r²SCAN+rVV10 run on Y2TeS2 (Immm) finished: bulk modulus = 52 GPa